## Ti2VMoN2 in Imm2, -3% uniaxial strain along [001]
r2SCAN meta-GGA results
longest distance from Ti to its first shell of neighbours: 2.139 Å
mean transverse strain: 0.818 %

## MgLa2TiO6 (magnesium lanthanum titanium oxide) in C2/m, +2.4% axial strain in the [001] direction
r2SCAN meta-GGA results
longest distance from Ti to its first shell of neighbours: 1.966 Å
mean transverse strain: -0.649 %

## In2TiF6 (indium titanium fluoride) in C2/m
GGA-PBEsol results
longest distance from Ti to its first shell of neighbours: 1.905 Å

## TiTe3 (titanium tritelluride) in P2_1/m, at 4 GPa
r2SCAN+D3(BJ) results
longest distance from Ti to its first shell of neighbours: 3.131 Å
change in volume: -7.835 %

## Ti2VSi3 in Amm2, +0.8% biaxial strain in the (100) plane
r2SCAN meta-GGA results
longest distance from Ti to its first shell of neighbours: 2.941 Å
strain normal to the (100) plane: -0.799 %

## Ti-Rh compound TiRh5 in Cmmm, -1% axial strain in the [001] direction
r2SCAN meta-GGA results
longest distance from Ti to its first shell of neighbours: 2.697 Å
mean transverse strain: 0.334 %

## PtTiSSe3 in Pm, +1.5% (100) biaxial strain
r2SCAN+D3(BJ) results
longest distance from Ti to its first shell of neighbours: 2.684 Å
strain normal to the (100) plane: -1.517 %

## Ti5VNiPd in Pmm2, +3% biaxial strain in the (100) plane
r2SCAN meta-GGA results
longest distance from Ti to its first shell of neighbours: 3.123 Å
strain normal to the (100) plane: -2.503 %